Ti6Hf2BaNa6O20 [R-3]; r2SCAN+U; theoretical least direct gap: 3.98 eV; theoretical band gap with spin-orbit coupling: 3.90 eV